Calculated properties

| formula | space group | functional | result |
|---|---|---|---|
| CsLaMoO5 | P4/nmm | DFT-PBEsol | elastic constant C13 19.50 GPa; elastic constant C33 34.63 GPa; elastic constant C44 2.51 GPa; Poisson's ratio (Hill) 0.374 |
| YBi2O4Cl | P4/mmm | DFT-PBEsol | elastic constant C13 32.02 GPa; elastic constant C33 90.78 GPa; elastic constant C44 22.49 GPa; Poisson's ratio (Hill) 0.280; polycrystalline P-wave velocity 4.114 km/s; transverse elastic wave velocity in the polycrystal 2.272 km/s |
| chalcopyrite LiGaTe₂ | I4̄2d, #122 | DFT (r2SCAN) | elastic constant C13 25.71 GPa; elastic constant C33 43.26 GPa; elastic constant C44 21.67 GPa; Poisson's ratio (Hill) 0.290; polycrystalline P-wave velocity 3.275 km/s; transverse elastic wave velocity in the polycrystal 1.781 km/s |
| rhombohedral ScInN₂ | R3̄m, #166 | DFT-PBEsol | elastic constant C13 101.8 GPa; elastic constant C33 358.8 GPa; elastic constant C44 85.78 GPa |